First-principles data

| compound | symmetry | case | method | remark | result |
|---|---|---|---|---|---|
| HfTe4 (110) surface | P4/mcc | film 9.2 angstroms in thickness | WC | - | ionization potential 4.63 eV |
| IrZrHf2N | Cmcm | Ru_Ir center, 1 in every 6 substituted | OFR2 | - | DOS within ~0.4 eV of EF 0.523 states/eV per atom |
| CdZnS2 | Pmm2 | neutral Zn-on-Cd antisite (site 2 of 2), 24-atom cell, from the pure elements | WC | doubtful: it includes the strain energy of another functional's geometry | formation energy -0.29 eV |
| Al4Ag3MgCa2 | P-4m2 | - | PBEsol | - | cell length a 4.164 Å; lattice constant c 11.94 Å |